DFT results

YPt$_{2}$Zn$_{4}$ in P4$_{2}$/mnm / r²SCAN / enthalpy of formation -0.72 eV/atom
Ba$_{3}$Ga$_{2}$ in Cmmm / r²SCAN / cell volume per atom 40.3 A^3/atom
Cs$_{4}$BaP$_{6}$O$_{18}$ in P31c / r²SCAN / r2SCAN band gap without spin-orbit coupling 5.93 eV
LaNi$_{3}$Cu$_{2}$ in Cmmm / r²SCAN / elastic shear modulus 55.3 GPa / Young's modulus of elasticity 145 GPa / Poisson's ratio (μ) 0.32 / mass per unit volume 8.48 g cm⁻³ / bulk modulus B 131 GPa / elastic anisotropy (universal index) 0.22